Computed values

Compound, System, Functional, Remark, Result
interstitial H near the interface of SiO2 on Si(001) under 1.5% biaxial tension, "distance to interface 1 = 5.5 Å, in a-SiO2, CN(O) = 1 at q = +1, CN(Si) = 1 at q = -1", TASK, one site in one model; one charge is only metastable; the same calculation in HSE06 missed its lab check, transition level above valence band of Si (+1/0) 1.11 eV; transition level above valence band of Si (0/-1) -0.16 eV
interstitial hydrogen near the interface between Si3N4 and Si(111), "distance to interface 1 = 3.3 Å, in a-Si3N4, CN(N) = 1 at q = +1, CN(Si) = 1 at q = -1", r2SCAN, one site in one model; one charge is only metastable; the same calculation in HSE06 missed its lab check, transition level above valence band of Si (+1/-1) 0.90 eV